Q: What does r2SCAN+rVV10 give for the cubic NbC(100)/fcc Cu(111) interface, coincidence cell 4?
A: The ideal work of separation (W_sep) is 2.31 J m-2, the shortest interfacial contact distance is 2.02 angstrom and the junction contact potential is -1.20 eV.

Task: estimate the r2SCAN+rVV10 result for the rhombohedral Bi(01-15)/tetragonal Bi2O2Se(101) interface (remark: this method failed a lab check: work of separation).
Answer: ideal work of separation (W_sep) 0.333 J m-2